r2SCAN with a full core hole run on gallium zinc oxide (amorphous, 2 Ga per 1 Zn), O atom (neighbours Zn at 1.81 Å (which has 4 O), Zn at 1.84 Å (4 O), Zn at 1.91 Å (5 O)), defect-free, melt-quenched sample 2, broadened by 1 eV, energy scale aligned to the experimental peak of ZnO (remark: such values missed their lab check; a learned potential made the glass) finished: rising-edge energy at 0.25 Mb in the O K-edge absorption spectrum = 531.53 eV, E_centroid (O K-edge XAS, 528–548 eV) = 539.19 eV, O K-edge XAS peak position (1st of 4 peaks) = 535.0 eV, position of the 2nd of 4 oxygen K-edge absorption peaks = 537.7 eV, O K-edge XANES peak position (peak 3 of 4) = 539.7 eV, O K-edge XAS peak position (4th of 4 peaks) = 545.5 eV
PBE0-D3(BJ)/SMD//B3LYP-D4 run on Si–Si bond scission by HF2⁻ in water for the silicon model cluster Si(OH)3–Si(SiH3)3, plus 3 explicit H2O, etchant conc. 1 M, proceeding associatively (remark: this method missed its lab check) finished: ΔG of the product complex vs. separated reactants (25 °C) = -75.1 kJ mol⁻¹
GGA-PBEsol run on perovskite CaTiO3 with 1 Mg for Ti and 1 W for Ti in 8 formula units, lowest arrangement found, stress-free, space group P1, pseudocubic axes a ≤ b ≤ c, single domain at 0 K and fixed strain (remark: the same calculation in r2SCAN+rVV10 missed its lab check; the cell is polar, so this may be a frozen ferroelectric's response; r2SCAN+rVV10 overestimates undoped CaTiO3's permittivity) finished: differential permittivity along b averaged over fields from −1 to +1 MV/cm = 151, P_ind along b (E = 1 MV/cm, stiffer sense) = 13.03 μC cm⁻², energy-storage density W at E = 1 MV/cm (E ∥ b, stiffer polarity) = 4.58 J/cm³, electric-field-induced polarisation under 1 MV/cm in the more polarisable sense of the b axis = 13.59 μC cm⁻², energy storage density at 1 MV/cm along b, in the softer direction = 4.57 J/cm³
ωB97X-D3(BJ) run on the transition state of the gas-phase protolysis MoF6 + CH3CH2OH → Mo(CH3CH2O)F5 + HF, singlet path finished: distance between the H and F atoms of the bond being made = 1.09 Å, BO_Mayer(H–F) of the forming bond = 0.58
HSE run on alpha-quartz silicon(IV) oxide (#154), F(O)–Ge(Si), lowest-energy structure taken separately for each charge (remark: not checked against measurements) finished: lowest eigenvalue of the elastic dipole tensor in charge state -1, with the Fermi level at the VBM (positive for lattice expansion) = -1.5 eV, intermediate principal component of the defect elastic dipole in charge state -1, Fermi energy at the valence-band maximum, positive for a defect that expands the host = -0.6 eV, largest eigenvalue of the defect force-dipole tensor at charge -1, with the Fermi level at the valence band edge (positive when the defect expands the lattice) = 4.6 eV
r²SCAN run on a-InGaZnO (In:Ga:Zn = 1:3:6), O atom (bonded to 1 In and 3 Zn; 2.57 Å from the defect) at an O vacancy holding one H (charge -1; as H on metal; the missing O was bonded to 1 In, 1 Ga and 2 Zn; nearest metals Zn at 1.5 Å, Ga at 1.7 Å, Zn at 2.0 Å, In at 2.6 Å and Ga at 3.5 Å) (remark: not checked against measurements; a learned potential made the glass; metals trap two of the electrons, and in HSE06 such forms are almost never as stable as charge +1; without the cell's charged background, about 0.2 eV higher per unit of positive charge; with the core hole its sign may differ) finished: initial-state O 1s core-level binding energy shift relative to the O average in the defect-free film = -0.04 eV, O 1s BE shift (initial state only, same atom, defective minus pristine) = -0.51 eV
a mean-field microkinetic model on r2SCAN+rVV10//rev-vdW-DF2 (worse than guessing on published processes) run on Rh thermal ALD on Rh(111) with RhH(PF3)4 as the precursor and CH3CH2OH as the co-reactant, doses: 10 Pa for 2 s then 100 Pa for 10 s, with 5 s purges (remark: this model missed its lab check; the slab's lower magnetic state isn't used; no growth of Rh, with solid Rh2P favoured; that may be false, as this functional puts deposition too far uphill; the precursor alone deposits more if its residues can form a compound) finished: net growth per cycle (GPC) of Rh at 300 °C = 0.078 atoms/nm²
r2SCAN+rVV10//rev-vdW-DF2 run on the reaction MoI4* → MoI3* + I* on Mo(110) precovered with 3.6 C2H5 per nm², 1.12 nm² cell (remark: the same calculation in rev-vdW-DF2 missed its lab check on clean surfaces' barriers; the barrier may be too high, as the path starts above the reactants' lowest state; the saddle has no imaginary mode on a rigid slab; the layer rearranges into a higher form than its reference, and a lower one may exist) finished: transition-state level on the energy profile, with the gas-phase reactant as zero = -5.06 eV
ωB97X-D3(BJ) run on product complex of the gas-phase silylation Ta((CH3)3CN)(N(CH3)2)3 + SiHCl3 → Ta((CH3)3CN)(N(CH3)2)2(SiCl3) + HN(CH3)2, S = 0 finished: H–N distance (bond formed in the reaction) = 1.02 Å, Mayer bond order of the new H–N bond made by the reaction = 0.92
HISS run on beta-Ga2O3 (C2/m), Se on O's site, on the O site with 3 Ga neighbours at a mean 1.91 Å, net spin 1 μB at charge +1 and 0 μB at charge 0 (remark: one charge is never the lowest (negative U); the host also self-traps holes; such barriers missed their lab check, and real ones can be far lower) finished: classical barrier for hole capture at charge state 0 (configuration-coordinate diagram) = 0.26 eV, non-radiative hole-capture barrier by Marcus theory, starting from charge state 0 = 0.18 eV
HSE06 ΔSCF on r2SCAN geometries run on zinc-blende GaAs (F-43m), Mg on Ga's site next to Se on As's site, charge 0, atom: As with 3 Ga at 2.42 to 2.43 Å and 1 Mg at 2.53 Å, 2.5 Å from the defect (remark: such values missed their lab check; one k-point can split like atoms by about 0.3 eV) finished: binding-energy shift of the As 3d photoemission peak from its position in the defect-free material = -0.43 eV
LDA run on HfSSe (S-Hf-Se from the bottom) on HfS2 bilayer as its top layer slides from the AbC AcB into the AbC BaC stacking, sites labeled bottom to top, uppercase for anions and lowercase for cations, strained to the same lattice parameter (remark: not checked against measurements) finished: unit cell length a = 3.591 Å, change in the potential step ΔV = V(vacuum above) − V(vacuum below) = -111.6 mV, switchable out-of-plane polarization P_2D (half the absolute change in dipole per area) = 0.494 pC/m, energy barrier for layer sliding, leaving AbC BaC stacking = 11.49 meV per unit cell, sliding energy barrier per unit area, starting from AbC BaC stacking = 1.029 meV Å⁻², energy barrier for layer sliding, leaving AbC AcB stacking = 9.34 meV per unit cell
harmonic transition-state theory on rev-vdW-DF2 run on surface AlH(CH3)2 splitting into AlH(CH3) and CH3, all adsorbed, on Al/Ir-terminated IrAl(110) precovered with 7.8 CH3 per nm², cell cross-section 1.02 nm^2 (remark: this method missed its lab check on clean surfaces' barriers; the surface itself rearranges; the layer rearranges into a higher form than its reference, and a lower one may exist; the saddle has no imaginary mode on a rigid slab) finished: log10 of the backward rate constant in site⁻¹ s⁻¹ at 300 °C and unit coverages = 1.1
RPBE run on the Σ51 (551)[1-10] symmetric tilt grain boundary in fcc Cu, pulled along its normal at 0 K with the lateral lattice held, 48-site bicrystal 2.5 Å across at its narrowest with boundaries 12 Å apart, 450 eV cutoff, strain counted from the clean bicrystal's length, tension positive (remark: not fully relaxed) finished: normal stress at 22.5% strain = 10.0 GPa, normal stress at 24% strain = 9.0 GPa, normal stress at 27% strain = 10.0 GPa, normal stress at 30% strain = 9.6 GPa
HSE06 on r2SCAN geometries run on a-InGaZnO (In:Ga:Zn = 3:2:1), O atom (bonded to 3 In and 1 Ga; 3.97 Å from the defect) at interstitial H (charge -1; as a hydroxyl; nearest metals In at 2.6 Å, Zn at 2.6 Å, In at 2.7 Å, Ga at 2.8 Å and Ga at 3.0 Å) (remark: such values missed their lab check; a learned potential made the glass; it may ionize in a larger cell; metals trap two of the electrons, and in HSE06 such forms are almost never as stable as charge +1) finished: ¹⁷O quadrupole coupling constant (C_Q) = 1.79 MHz
LAK ΔSCF on r2SCAN geometries run on a-InGaZnO (In:Ga:Zn = 2:1:3), Zn atom (neighbours O at 1.95, 1.98 and 2.02 Å; H at 1.75 Å; nearest metal Zn at 3.11 Å; 1.75 Å from the defect) at interstitial H (charge -1; as H on metal; nearest metals Zn at 1.7 Å, In at 1.9 Å, Zn at 2.9 Å, Zn at 3.4 Å and Ga at 3.5 Å) (remark: not checked against measurements; a learned potential made the glass; usually not the lowest form at this charge; includes a lasting rearrangement of the glass; without the cell's charged background, about 0.2 eV higher per unit of positive charge) finished: Zn 2p core-level shift (CLS) from the mean Zn binding energy in the pristine film = 0.64 eV
HSE run on monoclinic zirconium oxide, Nb(Zr)–H(i), charge +1, spin 1/2, about C1 symmetry, nucleus: Zr with 7 O at 2.05 to 2.26 Å, 3.41 Å from the atom with the most spin (remark: hardly checked against measurements for such a metal; the isotropic part is numerically unsure by about 3 MHz; the isotropic part lacks core polarization) finished: a_iso(⁹¹Zr) = -10.7 MHz
HISS run on bixbyite In2O3 (Ia-3), Sn on In's site next to a vacancy of In, on the In site with 6 O neighbours at a mean 2.18 Å and the In site with 6 O neighbours at a mean 2.19 Å, net spin 1 μB at charge -1 and 0 μB at charge -2, in a metastable form at charge -2 (remark: one charge is never the lowest (negative U); the host also self-traps holes; such values missed their lab check) finished: classical (Franck-Condon) emission energy for radiative hole capture at charge -2 = 0.93 eV, vertical photoionisation energy for hole release from charge state -1 = 3.43 eV
optB88-vdW//rev-vdW-DF2 run on reaction Ru(Cp)* → Ru(cyclo[CCHCHCHCH])* + H* on Ru(0001) precovered with 3.9 O per nm², cell cross-section 1.02 nm^2 (remark: the same calculation in rev-vdW-DF2 missed its lab check on clean surfaces' barriers; an adsorbate's ring lies on the surface, and has nearly left its metal) finished: transition-state energy relative to the separately adsorbed products = 0.35 eV
LDA run on bilayer of GaSe-type Ga2SSe (S-Ga-Ga-Se from the bottom) on SnS2 sliding from AbC AccA to AbC BaaB stacking, sites labeled bottom to top, uppercase for anions and lowercase for cations, strained to the same lattice parameter (remark: not checked against measurements) finished: peak shear stress between the layers when sliding away from AbC AccA stacking = 351 MPa
r2SCAN on HSE06 geometries run on InGaZnO4 (P2/m), interstitial N, Ga and Zn ordered in rows, charge 0, spin 1/2, about Cs symmetry, nucleus: O with 1 N at 1.34 Å and 2 In at 2.15 Å, 1.34 Å from the atom with the most spin (remark: the sign means little, as η is near 1) finished: ¹⁷O nuclear quadrupole coupling e²Qq/h = 10.5 MHz
HSE run on Cl added to a regular As-As bond near the interface of Al2O3 on the As-terminated (001) face of In0.5Ga0.5As, 1.2 Å beneath the top (001) surface of In0.5Ga0.5As, As-terminated, in contact with Al2O3, interface 1 (remark: one site in one model; the passivant doesn't stay bonded at the defect; includes a wider rearrangement of the stack; not checked against measurements) finished: dissociation energy for release of a free Cl atom, defect charge q = 0 in both initial and final states = 2.86 eV, binding energy of Cl in the p-type limit (EF at the In0.5Ga0.5As VBM, free-atom reference, positive if bound) = 2.86 eV, energy gain on capture of a neutral Cl atom from vacuum (Fermi level at the centre of the In0.5Ga0.5As gap, positive if exothermic) = 3.00 eV, binding energy relative to an isolated Cl atom with the Fermi level at the conduction band minimum of In0.5Ga0.5As (positive = bound) = 3.26 eV
ωB97X-D3(BJ) run on gas-phase formation of Ga(C2H5)I2 and C2H6 from Ga(C2H5)2I and HI by protonolysis finished: ΔrS(298 K, 1 bar) = 10.3 J/(mol K), zero-point vibrational energy contribution to the heat of reaction = 13.7 kJ mol⁻¹
PBEsol on HSE06 geometries run on w-aluminium nitride, Hf(Al)–Ti(Al), charge -1, spin 3/2, about C1 symmetry, nucleus: Ti with 4 N at 2.07 to 2.18 Å, part of the defect and with the most spin (remark: transition-metal guests' couplings missed their lab check; the ground state is unsure; much of the isotropic part may be the PAW potential's error; the orbital term is left out, and may be large) finished: A_iso(⁴⁷Ti) = 1.34 MHz